First-principles data

Sn₂ScZr₅ (I4/mmm)
functional: PET-MAD-S 1.6 (machine-learned potential)
bulk elastic modulus: 86 GPa

GaInHf₆N (P3m1)
functional: GGA-PBEsol
bulk elastic modulus: 130 GPa

IrKF₆ (R3̄m)
functional: SevenNet-0 (machine-learned potential)
bulk elastic modulus: 17 GPa

Tl₂Zn₃Se₆ (R3)
functional: GGA-PBEsol
bulk elastic modulus: 42 GPa

MoNb₃As₆ (Cm)
functional: PET-OMAD-S (machine-learned potential)
bulk elastic modulus: 101 GPa

Cr₂Zr₂HfN₅ (C2/m)
functional: r²SCAN
bulk elastic modulus: 233 GPa

Zn₄Cd₂S₂TeSe₃ (C2)
functional: PET-OMat-S (machine-learned potential)
bulk elastic modulus: 58 GPa

NbYN₂O (Pmc2₁)
functional: GGA-PBEsol
bulk elastic modulus: 177 GPa